Calculated properties

According to HSE06 on r2SCAN geometries, an O atom (bonded to 2 In, 1 Ga and 1 Zn; 3.99 Å from the defect) at interstitial H (charge -1; as a hydroxyl; nearest metals Zn at 2.5 Å, In at 2.5 Å, In at 2.7 Å, In at 2.8 Å and In at 3.0 Å) in amorphous In-Ga-Zn oxide (In:Ga:Zn = 4:1:1) (remark: such values missed their lab check; a learned potential made the glass; metals trap two of the electrons, and in HSE06 such forms are almost never as stable as charge +1; includes a lasting rearrangement of the glass) has a C_Q(¹⁷O) of -2.49 MHz.

At the r²SCAN level, an extra In atom in amorphous LaAlO3 (charge +3, mean over cells) (remark: a learned potential made the glass) shows a Bader net charge qB of In at the top of the migration barrier of 1.84 e, a total magnetization at the diffusion saddle point of 0.0 Bohr magnetons, a dNN(In) at the migration transition state of 1.96 angstrom and a network deformation energy of the glass in the activated state of the diffusion hop of 6.77 eV.

According to binary-encounter-Bethe (BEB) theory on G0W0 levels//ωB97X-D3(BJ), gaseous TeCl2 (name: tellurium dichloride) (remark: not checked against measurements) has a Maxwellian electron-impact ionization rate coefficient at Te = 2 eV of 5.3e-16 m³/s, a Maxwellian electron-impact ionization rate coefficient at Te = 3 eV of 3.7e-15 m³/s, a Maxwellian electron-impact ionization rate coefficient at Te = 5 eV of 2.1e-14 m³/s and a Maxwellian electron-impact ionization rate coefficient at Te = 10 eV of 9.9e-14 m³/s.

According to LC-ωPBE, trivalent Si center back-bonded to two N atoms and one O atom near the Si(001)/Si2N2O interface (3.4 Å into the amorphous Si2N2O from interface 2, total charge 0, reaction: Si• + HF → Si-F + H) (remark: one path at one site in one model; the released atom ends up bonded, not free; an end point may not be fully relaxed; more than one step, with one saddle converged; not checked against measurements) has an energy at the top of the minimum-energy path relative to the unreacted neutral dangling bond and isolated HF of 1.72 eV.

At the LDA on PBEsol geometries level, a random distribution of Ga on the Ta sublattice of Ta in Im-3m (3.0 defects per 100 lattice sites) shows a g(EF), electronic density of states per atom at the Fermi level of 1.2 states/(eV atom).

According to HSE06, Ag on Zn's site next to Sn on Zn's site in wurtzite ZnO in P63mc (in its lowest form at each charge) (remark: not checked against measurements) has a ΔV_rel (q = +1, EF = EV) of 18.4 Å³, a relaxation volume for q = +1, EF at the CBM of 21.0 Å³, a gradient of formation energy against tensile biaxial strain, (001) plane, charge +1, p-type limit (EF at VBM) of -264 meV/%, a strain derivative of the defect formation energy for uniaxial stress along [100] (tensile strain positive), charge state +1, EF at the VBM, minimum over defect orientations of -83 meV/% and a strain coefficient of the formation energy (tension positive) for uniaxial loading along [100] with free lateral relaxation, most positive over orientations, charge +1, Fermi level at EV of -70 meV/%.

According to HISS, Al on Si's site next to Se on Si's site in diamond cubic Si in Fd-3m (net spin 0 μB at charge +1 and 1 μB at charge 0) (remark: such values missed their lab check) has a vertical emission energy for radiative capture of an electron by the defect in charge state +1 of 0.17 eV, a vertical photoionization energy for electron emission from charge state 0 of 0.26 eV, a vertical transition energy for radiative hole capture, initial charge state 0 of 1.15 eV and a vertical excitation energy from the VBM to the defect level, initial charge state +1 of 1.25 eV.

At the r2SCAN+rVV10 level, the removal of one surface atom as AlBr(g) on Br-covered Al(100) at a coverage of 3.1 Br atoms/nm², starting from the clean surface (cell area 1.27 nm²) (remark: not checked against measurements; a rebuilt layer, which a real surface needn't reach; an upper bound) shows a removal energy at the easiest site found, with any ligands taken from the surface of 2.37 eV.

According to r²SCAN, an In atom (bonded to 6 O and 1 H; to 6 O without the defect; 2.08 Å from the defect) at an O vacancy with one H 4.2 Å away (charge -1; as H on metal; the missing O was bonded to 2 In, 1 Ga and 1 Zn; the metals nearest to the vacant site are In at 1.6 Å, In at 2.0 Å, Zn at 2.2 Å, Ga at 3.3 Å and Ga at 3.4 Å) in non-crystalline InGaZnO4 (remark: not checked against measurements; a learned potential made the glass; metals trap two of the electrons, and in HSE06 such forms are almost never as stable as charge +1; without the cell's charged background, about 0.2 eV higher per unit of positive charge; with the core hole its sign may differ) has an initial-state In 1s binding energy relative to the average for indium in the defect-free film of 0.22 eV and an In 1s binding energy shift in the initial-state approximation, relative to the same atom without the defect of 0.37 eV.

At the r2SCAN+rVV10 level, a single Al adatom on clean MgO(100) shows a shortest interatomic distance to O at the equilibrium adsorption site (lowest in energy) of 1.88 angstrom, a had at the global-minimum site (zero at the clean surface's outermost atom) of 2.07 angstrom, a QTAIM (Bader) charge at the minimum-energy site of 0.16 e and a magnitude of the Hirshfeld atomic spin population N↑ − N↓ of the adatom at the minimum-energy site of 0.54 Bohr magnetons.

According to r2SCAN+rVV10, a wurtzite-phase Ga0.67Sc0.33N(0001) layer between two palladium (111) contacts held at the same potential (film of 8 cation planes, ordered alloy, rarer cation arranged in zigzag chains, cubic close-packed Pd strained in-plane to the film, abrupt interfaces and a single domain, interface the polarization is directed away from) (remark: not checked against measurements) has a surface density of contacts between the film's Ga and the electrode's Pd of 21.1 per nm², a shortest contact distance between film Ga and electrode Pd atoms of 3.05 angstrom and an interatomic distance averaged over Ga(film)···Pd(electrode) contacts of 3.07 angstrom.

According to rev-vdW-DF2, an ordered monolayer of the phosphonic acid C12H27O3P (R-PO(OH)2 → RPO3H* + H*, R = dodecyl, H* on a surface anion) on bare tetragonal SrTiO3(001), SrO-ended (areal density 3.3 nm⁻², 1-molecule supercell) (remark: this kind of calculation missed its lab check; such tilts were far too large; protons moved, so the layer isn't quite the equation's product; includes a rearrangement of the surface) has an off-normal tilt of the molecular chains of 55 deg.

At the PBEsol on HSE06 geometries level, a copper–germanium defect pair (Cu_i–Ge_Si) in alpha-quartz O2Si (charge +2, spin 1/2, about C1 symmetry, nucleus: O with 1 Si at 1.68 Å, 1 Ge at 1.78 Å and 1 Cu at 2.16 Å, 2.16 Å from the atom with the most spin) (remark: the sign means little, as η is near 1) shows a ¹⁷O quadrupole coupling constant of 5.72 MHz.

At the G0W0 from r2SCAN + r2SCAN relaxation energies level, boron-site gold in Al7BN8 in Cm (alloy with an ordered atomic arrangement) (remark: spin-orbit coupling matters here, and is left out; less sure for a partly filled d or f shell; a lower state may be missing; the host's gap may be too narrow; not converged with the cell's size; not checked against measurements) shows a trap level Et − Ev (−/0) of 1.81 eV.

At the PBEsol on r2SCAN geometries level, Os on Si's site in ZrSi2 in Cmcm (the lowest of the inequivalent sites) (remark: not checked against measurements) shows a solution energy of Os relative to bulk Os and bulk Si of 1.52 eV.

At the r²SCAN level, O interstitial near the amorphous Al2O3/amorphous InGa3Zn2O8 interface (host a-InGa3Zn2O8, depth from interface 1: 0.2 Å, bonded neighbors: 1 O at q = +2, 2 Ga and 2 Zn at q = -2) (remark: one site in one model; the glass itself may hold the carrier; includes a wider rearrangement of the stack; the defect moves or rebonds away from this site; the same calculation in HSE06 missed its lab check) shows an ε(+1/0) − E_VBM, a-InGa3Zn2O8 of 0.80 eV.

At the HSE06 level, a defect pair of silicon-site vanadium and carbon on the silicon site in 4H-CSi (4H polytype, charge 0, spin 1/2, on the quasi-cubic site of Si and the quasi-cubic site of Si, about C1 symmetry, nucleus: C with 3 Si at 1.87 to 1.88 Å and 1 V at 1.99 Å, 1.99 Å from the atom with the most spin) shows an A_iso(¹³C) of -19.7 MHz, a dipolar part of the ¹³C hyperfine interaction, (A∥ − A_iso)/2 of 0.99 MHz, a spin density integrated over the atom's Voronoi cell of -0.014 electrons, a s contribution to the site's PAW-sphere spin magnetisation of -0.003 electrons and a p-orbital spin population in the atom's PAW sphere of -0.017 electrons.

According to r2SCAN+rVV10, a gain peak (mostly the Si-H stretch of SiH bonded to four Mo) in the infrared difference spectrum (after less before, reacting groups only, field normal to the surface, 20 cm-1 line width) of the step SiH2Cl* → SiH2* + Cl* (earlier: SiH2Cl2 dissociates at its bond to Cl) on bare molybdenum (110) substrate (simulation cell of 1.1 nm²) (remark: such values missed their lab check in r2SCAN+rVV10; the product may have lower forms) has a harmonic normal-mode frequency of 2178 cm⁻¹.

At the binary-encounter-Bethe (BEB) theory on G0W0 levels//ωB97X-D3(BJ) level, gaseous GeCl2(NMe2)2 (name: dichlorobis(dimethylamino)germane) (remark: not checked against measurements) shows an electron energy E_max at peak ionization cross section of 72 eV.

At the r²SCAN level, W on Ge's site in diamond-cubic Ge in Fd-3m (net spin 2 μB at charge 0 and 1 μB at charge -1) (remark: the spin is unsure; one charge would lose its carrier to a band; such values missed their lab check) shows a relaxation energy in charge state 0, from the equilibrium geometry of charge state -1 of 0.05 eV, a Huang–Rhys S of the final charge state 0 after a vertical transition at the geometry of charge state -1 of 2.8, an effective phonon frequency ħΩ for charge state 0 in the 0/-1 configuration coordinate diagram of 19 meV, a relaxation energy in charge state -1, from the equilibrium geometry of charge state 0 of 0.05 eV, a Huang–Rhys S of the final charge state -1 after a vertical transition at the geometry of charge state 0 of 2.8 and an effective phonon frequency ħΩ for charge state -1 in the 0/-1 configuration coordinate diagram of 19 meV.

At the ωB97M-V/C-PCM//B3LYP-D4 level, the W-O bond-breaking step in wet etching of WO3 (modeled by the WO2(OH)-OWO2OH cluster) by liquid water (extra explicit H2O: 4, medium: pure water, reaction: hydrolysis) (remark: this method missed its lab check; the change with temperature is unreliable; the metal has fewer neighbors than in many solids, so may react far more easily than its film; the metal may hold too few waters; ωB97M-V's barriers on metals are below measured ones; forms with a further bridge, which can be much lower, were left out) shows a log10 of the reaction rate per bond in 1/s from the Eyring equation for pure water at 80 °C of 6.0 and a log10 of the reaction rate per bond in 1/s from the Eyring equation for pure water at 160 °C of 7.3.

At the ωB97M-V/C-PCM//B3LYP-D4 level, the aqueous oxidation of the Si-Si bond of Si(NH2)3-SiH3 (a cluster model of silicon-rich nitride) by HO2⁻ (reactants plus 3 explicit H2O, etchant conc. 1 M, multistep oxidative route) (remark: this method missed its lab check) shows an effective activation Gibbs energy at 25 °C (maximum rise above the lowest preceding minimum, reactants included) of 38.2 kJ mol⁻¹ and a lg(k/s⁻¹) per bond from Eyring theory at 25 °C and c(etchant) = 1 mol/L of 6.1.

According to LDA, WSSe bilayer on the AbA BcB-to-AbA CaC sliding path, upper layer Se-W-S and lower layer S-W-Se (bottom to top) (1 GPa out-of-plane compression, bottom-to-top site notation, anions capitalized) (remark: not checked against measurements) has a shear domain wall energy (Frenkel-Kontorova model) of 1.221 eV/nm, a tensile domain wall energy (Frenkel-Kontorova model) of 1.916 eV/nm and a Frenkel–Kontorova width of a tensile-type domain wall of 5.41 nm.

According to HISS, Ag on Si's site in zinc-blende SiGe in F-43m (an ordered alloy, net spin 1 μB at charge 0 and 2 μB at charge -1) (remark: the spin is unsure; this method missed its lab check) has a trap level Et − Ev (−/0) of 0.64 eV and a trap depth Ec − Et (−/0) of 0.71 eV.